According to PBEsol, Ge4STeSe2 (Pm) (remark: doubtful: it includes the strain energy of another functional's geometry) has an energy of mixing from Ge4SSe3 and Ge4STe3 in the Pm structure of 20.81 meV/atom.